We ran DFT (r2SCAN) on Zr on La's site in hexagonal La2O3 (P-3m1) (charge -1) and found that its avg. Bader charge (2 La sites, 4.0 Å from defect center) is 2.08 e.
We ran DFT (r2SCAN) on an extra La atom in amorphous SiO2 of low density (charge +1, mean over cells) (remark: the glass is a bond-switching model; charge or spin leaves the guest in some cells) and found that its Bader charge of La at the migration saddle point is 2.16 e, its net spin moment at the transition state of migration is 0.0 μB, its closest-atom distance from La in the transition-state configuration for migration is 2.04 angstrom and its network deformation energy of the glass in the activated state of the diffusion hop is 8.41 eV.
We ran DFT (r2SCAN) on La migration by the vacancy mechanism in AuAl2 (Fm-3m) (on Al's site, paired with a vacancy of Al) and found that its q<sub>Bader</sub>(La) at the transition state is 1.37 e, its local magnetic moment on La in the transition state is 0 μB, its relaxation volume at the saddle point is 12.3 Å^3, its shortest La–Au separation in the transition-state geometry is 2.97 angstrom and its shortest La–Al separation in the transition-state geometry is 2.98 angstrom.
We ran DFT (r2SCAN) on brittle cleavage along a (111) sheet of La solutes occupying Rh lattice sites in Rh (rhodium) (Fm-3m, cubic) (4.0 La atoms/nm² (1 per 4 primitive surface cells), charge-neutral supercell, cleaved between atomic layers 2.19 Å apart, La on the relaxed cleavage surface) (remark: r2SCAN probably overstates the clean faces' magnetism) and found that its Bader charge on La is 1.39 e, its shortest lanthanum-rhodium distance is 2.858 angstrom and its La height above the topmost host atom is 0.97 angstrom.
When a La<sub>Mo</sub> center in MoN (molybdenum mononitride) (Pnma, orthorhombic) is calculated with DFT (r2SCAN), the Bader charge on La is 1.54 e, the La magnetic moment is 0 μB, the V<sub>rel</sub> is 13.2 Å^3, the shortest lanthanum-nitrogen distance is 2.34 angstrom and the shortest lanthanum-molybdenum distance is 2.84 angstrom.